Calculated properties

InAs (F-43m) at a substitutional C doping level of 2.8×10²⁰ cm⁻³ (As-site dopant fraction x = 1.56%) (periodic array of neutral dopants, at the undoped r2SCAN+rVV10 lattice, no spin-orbit coupling) was studied in LAK on r2SCAN geometries (remark: not checked against measurements), where its E_VBM − E_F of the pure host at equal hole concentration with a homogeneous compensating background charge equals 0.111 eV.

Ge (Fd-3m) with Tl on 1.56% of the Ge sites (6.8×10²⁰ cm⁻³) (periodic array of neutral dopants, at the undoped r2SCAN lattice, no spin-orbit coupling, conduction band edge taken at L) was studied in r²SCAN (remark: not checked against measurements), where its E_VBM − E_F of the pure host at equal hole concentration with a homogeneous compensating background charge equals 0.327 eV.

Within HSE06 on r2SCAN geometries, Ge (Fd-3m) doped with 1.56 at.% substitutional Ga (6.8×10²⁰ cm⁻³) (periodic array of neutral dopants, at the undoped r2SCAN lattice, no spin-orbit coupling, conduction band edge taken at L) (remark: not checked against measurements) is found to have a rigid-band E_V − E_F of the undoped host at the same hole density of 0.322 eV and a rigid-band density of states at the Fermi level of the undoped host at the same hole concentration of 3.4e+21 per eV per cm³.

Within TASK on r2SCAN geometries, silicon (space group Fd-3m) with a substitutional thallium concentration of 1.5×10²¹ atoms/cm³ (3.12 at.%) (periodic array of neutral dopants, at the undoped r2SCAN lattice, no spin-orbit coupling) (remark: not checked against measurements) is found to have a rigid-band E_V − E_F of the undoped host at the same hole density of 0.445 eV and a rigid-band density of states at the Fermi level of the undoped host at the same hole concentration of 5.7e+21 per eV per cm³.

4H-SiC (P63mc) with Ga on 0.781% of the Si sites (3.8×10²⁰ cm⁻³) (periodic array of neutral dopants, site beside 4 C (hexagonal), at the undoped r2SCAN lattice, site symmetry 3m, no spin-orbit coupling) was studied in TASK on r2SCAN geometries (remark: not checked against measurements; another form is close in energy, and other methods may prefer it), where its rigid-band E_V − E_F of the undoped host at the same hole density equals 0.087 eV and its rigid-band density of states at the Fermi level of the undoped host at the same hole concentration equals 6.5e+21 per eV per cm³.

Within HSE06 on r2SCAN geometries, SiGe (F-43m) with Tl on 3.12% of the Si sites (7.3×10²⁰ cm⁻³) (ordered alloy, periodic array of neutral dopants, at the undoped r2SCAN lattice, no spin-orbit coupling) (remark: not checked against measurements) is found to have an E_V − E_F of 0.262 eV and a Fermi level position below the conduction band minimum of 1.168 eV.

Within r²SCAN, crystalline GaAs (F-43m) containing 6.25 Mg_Ga impurities per hundred Ga sites (1.4×10²¹ cm⁻³) (periodic array of neutral dopants, at the undoped r2SCAN lattice, no spin-orbit coupling) (remark: not checked against measurements) is found to have an E_VBM − E_F of the pure host at equal hole concentration with a homogeneous compensating background charge of 0.346 eV.

Within TASK on r2SCAN+rVV10 geometries, 2H-WSe2 (P63/mmc) with As on 2.08% of the Se sites (6.7×10²⁰ cm⁻³) (bulk layered crystal, periodic array of neutral dopants, at the undoped r2SCAN+rVV10 lattice, no spin-orbit coupling) (remark: not checked against measurements; the sampled k-points may miss some valleys) is found to have an E_V − E_F of 0.277 eV and a Fermi level position below the conduction band minimum of 1.609 eV.

Within r²SCAN, InP (F-43m) at a substitutional Mg doping level of 7.3×10²⁰ cm⁻³ (In-site dopant fraction x = 3.7%) (periodic array of neutral dopants, at the undoped r2SCAN+rVV10 lattice, no spin-orbit coupling) (remark: not checked against measurements) is found to have a rigid-band E_V − E_F of the undoped host at the same hole density of 0.196 eV and a rigid-band density of states at the Fermi level of the undoped host at the same hole concentration of 5.7e+21 per eV per cm³.

Within TASK on r2SCAN geometries, crystalline InAs (F-43m) containing 6.25 Ge_As impurities per hundred As sites (1.1×10²¹ cm⁻³) (periodic array of neutral dopants, at the undoped r2SCAN+rVV10 lattice, no spin-orbit coupling) (remark: not checked against measurements) is found to have an E_VBM − E_F of the pure host at equal hole concentration with a homogeneous compensating background charge of 0.290 eV.

Within LAK on r2SCAN+rVV10 geometries, P-doped 2H-WS2 (P63/mmc) with 2.08% of S sites substituted (7.7×10²⁰ cm⁻³) (bulk layered crystal, periodic array of neutral dopants, at the undoped r2SCAN+rVV10 lattice, no spin-orbit coupling) (remark: not checked against measurements) is found to have a rigid-band E_V − E_F of the undoped host at the same hole density of 0.437 eV and a rigid-band density of states at the Fermi level of the undoped host at the same hole concentration of 3e+21 per eV per cm³.

2H-WS2:As (P63/mmc, 6.25% S-site substitution, [As] = 2.3×10²¹ cm⁻³) (bulk layered crystal, periodic array of neutral dopants, at the undoped r2SCAN+rVV10 lattice, no spin-orbit coupling) was studied in r2SCAN on r2SCAN+rVV10 geometries (remark: not checked against measurements), where its rigid-band E_V − E_F of the undoped host at the same hole density equals 0.729 eV and its rigid-band density of states at the Fermi level of the undoped host at the same hole concentration equals 9.6e+21 per eV per cm³.

crystalline SiGe (F-43m) containing 6.25 In_Ge impurities per hundred Ge sites (1.5×10²¹ cm⁻³) (ordered alloy, periodic array of neutral dopants, at the undoped r2SCAN lattice, no spin-orbit coupling) was studied in HSE06 on r2SCAN geometries (remark: not checked against measurements), where its E_V − E_F equals 0.403 eV and its Fermi level position below the conduction band minimum equals 1.324 eV.

SiGe (F-43m) with Ga on 3.7% of the Ge sites (8.7×10²⁰ cm⁻³) (ordered alloy, periodic array of neutral dopants, at the undoped r2SCAN lattice, no spin-orbit coupling) was studied in HSE06 on r2SCAN geometries (remark: not checked against measurements), where its E_V − E_F equals 0.333 eV and its Fermi level position below the conduction band minimum equals 1.335 eV.

Within LAK on r2SCAN+rVV10 geometries, 2H-MoS2:Nb (P63/mmc, 12.5% Mo-site substitution, [Nb] = 2.3×10²¹ cm⁻³) (bulk layered crystal, periodic array of neutral dopants, at the undoped r2SCAN+rVV10 lattice, no spin-orbit coupling) (remark: not checked against measurements) is found to have an E_VBM − E_F of the pure host at equal hole concentration with a homogeneous compensating background charge of 0.716 eV.

Within HSE06 on r2SCAN geometries, germanium (space group Fd-3m) with a substitutional boron concentration of 1.4×10²¹ atoms/cm³ (3.12 at.%) (periodic array of neutral dopants, at the undoped r2SCAN lattice, no spin-orbit coupling, conduction band edge taken at L) (remark: not checked against measurements) is found to have a rigid-band E_V − E_F of the undoped host at the same hole density of 0.489 eV and a rigid-band density of states at the Fermi level of the undoped host at the same hole concentration of 4.7e+21 per eV per cm³.

Within LAK on r2SCAN+rVV10 geometries, 2H-WSe2 (P63/mmc) with Nb on 4.17% of the W sites (6.7×10²⁰ cm⁻³) (bulk layered crystal, periodic array of neutral dopants, at the undoped r2SCAN+rVV10 lattice, no spin-orbit coupling) (remark: not checked against measurements; the sampled k-points may miss some valleys) is found to have an E_VBM − E_F of the pure host at equal hole concentration with a homogeneous compensating background charge of 0.302 eV.

crystalline InAs (F-43m) containing 6.25 Be_In impurities per hundred In sites (1.1×10²¹ cm⁻³) (periodic array of neutral dopants, at the undoped r2SCAN+rVV10 lattice, no spin-orbit coupling) was studied in LAK on r2SCAN geometries (remark: not checked against measurements), where its E_V − E_F equals 0.263 eV and its Fermi level position below the conduction band minimum equals 0.883 eV.

crystalline SiGe (F-43m) containing 6.25 Tl_Ge impurities per hundred Ge sites (1.5×10²¹ cm⁻³) (ordered alloy, periodic array of neutral dopants, at the undoped r2SCAN lattice, no spin-orbit coupling) was studied in HSE06 on r2SCAN geometries (remark: not checked against measurements), where its E_VBM − E_F of the pure host at equal hole concentration with a homogeneous compensating background charge equals 0.450 eV.

Within HSE06 on r2SCAN geometries, Si3Ge (P-4m2) doped with indium to 7.5×10²⁰ cm⁻³ (6.25% of the germanium sites) (ordered alloy, periodic array of neutral dopants, at the undoped r2SCAN lattice, no spin-orbit coupling) (remark: not checked against measurements) is found to have an E_VBM − E_F of the pure host at equal hole concentration with a homogeneous compensating background charge of 0.295 eV.

GaAs (F-43m) with Zn on 3.7% of the Ga sites (8.1×10²⁰ cm⁻³) (periodic array of neutral dopants, at the undoped r2SCAN lattice, no spin-orbit coupling) was studied in TASK on r2SCAN geometries (remark: not checked against measurements), where its E_V − E_F equals 0.259 eV and its Fermi level position below the conduction band minimum equals 1.763 eV.

Within r²SCAN, GaAs (F-43m) at a substitutional Be doping level of 3.4×10²⁰ cm⁻³ (Ga-site dopant fraction x = 1.56%) (periodic array of neutral dopants, at the undoped r2SCAN lattice, no spin-orbit coupling) (remark: not checked against measurements) is found to have a rigid-band E_V − E_F of the undoped host at the same hole density of 0.143 eV and a rigid-band density of states at the Fermi level of the undoped host at the same hole concentration of 3.7e+21 per eV per cm³.

Nb-doped 2H-MoS2 (P63/mmc) with 4.17% of Mo sites substituted (7.7×10²⁰ cm⁻³) (bulk layered crystal, periodic array of neutral dopants, at the undoped r2SCAN+rVV10 lattice, no spin-orbit coupling) was studied in HSE06 on r2SCAN+rVV10 geometries (remark: not checked against measurements), where its E_VBM − E_F of the pure host at equal hole concentration with a homogeneous compensating background charge equals 0.426 eV.

Within HSE06 on r2SCAN geometries, Ge (Fd-3m) with Tl on 3.12% of the Ge sites (1.4×10²¹ cm⁻³) (periodic array of neutral dopants, at the undoped r2SCAN lattice, no spin-orbit coupling, conduction band edge taken at L) (remark: not checked against measurements) is found to have a rigid-band E_V − E_F of the undoped host at the same hole density of 0.489 eV and a rigid-band density of states at the Fermi level of the undoped host at the same hole concentration of 4.7e+21 per eV per cm³.